First-principles data

crystal  symmetry  case  functional  remark  result
monoclinic Ca6S5Se  C2/m  -3% [100] uniaxial strain  GW (G0W0@PBEsol)  -  calculated smallest direct gap 4.426 eV
rhombohedral MgB2GeO6  R-3  +1.5% (11-20) biaxial strain  DFT (r2SCAN)  -  lattice constant a 4.618 Å; lattice constant c 14.62 Å; density 4.002 g/cm³; mean distance to the nearest neighbour 1.504 Å; shortest distance from B to its first shell of neighbours 1.376 Å; longest distance from B to its first shell of neighbours 1.381 Å
orthorhombic BeZnSeTe  Pmm2  +1.5% [001] uniaxial strain  rMS-RPBEl  -  energy relative to the unstrained cell 1.147 meV/atom; uniaxial stress, positive in tension 1.004 GPa
rhombohedral Sc3In3AlN7  R3m  -  DFT (r2SCAN)  -  lowest optical phonon at the zone centre (negative if imaginary) 69.24 cm⁻¹; mean lattice thermal conductivity at 300 K 6.187 W/(m K); lattice thermal conductivity across the c axis at 300 K 6.478 W/(m K); mean lattice thermal conductivity at 300 K with a single isotope of each element 6.191 W/(m K)
tetragonal MgZr2Ge  P4/mmm  -  SG4  without LO-TO splitting  top optical phonon 320 cm⁻¹
rhombohedral In2Ga3N3As2  R3m  -  N12-SX  -  calculated band gap 0.00 eV
InSn  I41/amd  -  vdW-DF-cx  -  volume 27.1 Å³ per atom
monoclinic InGaAlVAs4  Pm  -  hybrid DFT (HSE06)  -  volume 24.5 Å³ per atom
trigonal Eu3Bi2  P-3m1  -  SevenNet-0 (machine-learned potential)  -  volume 38.4 Å³ per atom
trigonal ordered In0.5Al0.5N  P3m1  +1.6% [1-100] uniaxial strain  DFT (r2SCAN)  -  volume 13.0 Å³ per atom
trigonal CuHfN2  P3m1  -  SevenNet-0 (machine-learned potential)  without LO-TO splitting  top optical phonon 694 cm⁻¹
hexagonal Ba3As2Bi  P-62m  -  hybrid DFT (HSE06)  -  calculated smallest direct gap 1.057 eV
tetragonal Rb2ZnO2  I4/mmm  -  DFT (r2SCAN)  -  energy of formation -1.42 eV per atom
rhombohedral InGa6P7  R3m  at 4 GPa  DFT (PBEsol)  -  volume 19.9 Å³ per atom
orthorhombic Ag2PdPt5  Amm2  -  DFT (r2SCAN)  -  longitudinal speed of sound in a polycrystal 4.024 km/s; transverse speed of sound in a polycrystal 1.799 km/s; elastic Debye temperature 241.3 K
rhombohedral Ce2TeH4  R-3m  -  DFT-LDA  -  net moment 0.28 μB per atom
monoclinic ordered Sr0.5Ca0.5I2  P2/m  -1% (100) biaxial strain  HSE06+BSE  -  refractive index at 589 nm with excitons 2.131
InRu2Al3  P4/mmm  -  PET-OMAD-S (machine-learned potential)  doubtful: it relaxed to a cell whose proportions differ from the given one's by over 8%  elastic constant C44 12.48 GPa; Poisson's ratio (Hill average) 0.343; longitudinal speed of sound in a polycrystal 4.556 km/s; transverse speed of sound in a polycrystal 2.225 km/s; elastic Debye temperature 298.8 K
Pd3SeS5  P3m1  -  rVV10  -  bulk modulus 59 GPa
orthorhombic CuRh3Al4  Pmmm  -  DFT (PBEsol)  -  density of states within about 0.2 eV of the Fermi level 0.385 states/eV per atom; shear modulus (Hill average) 60.23 GPa; Young's modulus (Hill average) 163.4 GPa; Poisson's ratio (Hill average) 0.356; longitudinal speed of sound in a polycrystal 5.958 km/s; transverse speed of sound in a polycrystal 2.815 km/s
monoclinic Cs2WO2S2  C2/c  -0.75% (001) biaxial strain  hybrid DFT (HSE06)  -  calculated band gap 3.66 eV
trigonal Sn3As2S6  P-3  -  hybrid DFT (HSE06)  -  energy of formation -0.24 eV per atom
rhombohedral NiMo3Se8  R-3  -  v2-sregTM  doubtful  density of states within about 0.4 eV of the Fermi level 0.328 states/eV per atom; spin polarisation near the Fermi level -51.09 %; largest spin moment on one atom 1.713 μB
3R-indium monoselenide  -  strained +3.38% in shear between [1-100] and [11-20]  r²SCAN+rVV10  -  energy relative to the unstrained cell 2.504 meV/atom; shear stress 0.805 GPa
trigonal Sc3SbBi2  P-3m1  -  HSE03+SOC  -  density of states within about 0.2 eV of the Fermi level 0.159 states/eV per atom
In2Al3As4Sb  R3m  -  PET-OMAD-S (machine-learned potential)  -  lowest optical phonon at the zone centre (negative if imaginary) 31.55 cm⁻¹; mean lattice thermal conductivity at 300 K 12.76 W/(m K); lattice thermal conductivity across the c axis at 300 K 15.38 W/(m K); mean lattice thermal conductivity at 300 K with a single isotope of each element 12.79 W/(m K)
tetragonal MgPt2In  P4/mmm  -  DFT (PBEsol)  -  resistivity at 300 K 3.7 μΩ cm
tetragonal MgAg2SiS4  I-42m  at 4 GPa  DFT-LDA  without LO-TO splitting  top optical phonon 528 cm⁻¹
Ca2LaSi6  P6/mmm  -  DFT (PBEsol)  without LO-TO splitting  top optical phonon 429 cm⁻¹
Cd2B  P-3m1  -  DFT-LDA  without LO-TO splitting  top optical phonon 571 cm⁻¹
orthorhombic RhGaS  Pmn2_1  -  DFT (r2SCAN)  -  lowest optical phonon at the zone centre (negative if imaginary) 86.63 cm⁻¹
Ba2Sr2AsSbCl2  P2/m  -  TASK  doubtful  hole mass (harmonic mean over directions) 0.949 m_e